DFT results

| compound | functional | remark | total-energy difference, adatom at the base of the step minus adatom on the terrace [eV] |
|---|---|---|---|
| one Rh adatom at the triangular-microfaceted B step of the Pt(111) surface | RPBE | functionals disagree on its spin | -0.637 |
| isolated Pt adatom at a close-packed step edge of Ta(110) | PBEsol | - | -0.510 |
| a single Ag adatom at a B step (with a triangular microfacet) of Mg(0001) | PBEsol | the adatom is metastable, as it's lower once it enters or rearranges the surface | -0.721 |
| single Mg adatom at a type-A step edge (square microfacet) of Ru(0001) | r2SCAN+rVV10 | the program warned about an electronic state; the slab's magnetism may be an artefact | -0.803 |
| one Zr adatom at the triangular-microfaceted B step of the Hf(0001) surface | r2SCAN+rVV10 | the slab's magnetism may be an artefact | -1.039 |
| single Ru adatom at a type-A step edge (square microfacet) of Os(0001) | r2SCAN+rVV10 | - | -1.478 |
| single Au adatom at a type-A step edge (square microfacet) of Ir(111) | RPBE | - | -0.617 |
| single Sn adatom at a type-A step edge (square microfacet) of Ag(111) | PBEsol | - | -0.860 |